First-principles data

We ran CCSD(T)//PBE0-D3(BJ) on the gas-phase reaction NBr → N + Br (remark: not checked against measurements) and found that its bond dissociation enthalpy at 298 K is 195.5 kJ/mol.
When the gas-phase reaction Ti(SiH3)4 → Ti(SiH3)3 + SiH3 is calculated with CCSD(T)//PBE0-D3(BJ) (remark: not checked against measurements; a species has a lower, rearranged form), the bond dissociation enthalpy at 298 K is 175.2 kJ/mol.
When the gas-phase reaction ZnCl(NSi2H6) → ZnCl + NSi2H6 (NSi2H6: disilylamido) is calculated with ωB97M-V//PBE0-D3(BJ) (remark: not checked against measurements), the bond dissociation enthalpy at 298 K is 375.5 kJ/mol, the Gibbs energy of reaction at 298 K and 1 bar is 324 kJ/mol, the Gibbs energy of reaction at 500 K and 1 bar is 288 kJ/mol and the Gibbs energy of reaction at 700 K and 1 bar is 253 kJ/mol.
We ran r2SCAN-D4//PBE0-D3(BJ) on the gas-phase reaction Mg(dmap)2 → Mg(dmap) + dmap (dmap: 1-dimethylamino-2-propoxo) (remark: not checked against measurements) and found that its bond dissociation enthalpy at 298 K is 445.5 kJ/mol.